Ag$_{2}$CuSn(010) surface in No. 11, film 4.6 angstroms in thickness by PBEsol+D3(BJ) -> E$_{vac}$ − E$_{F}$ 4.46 eV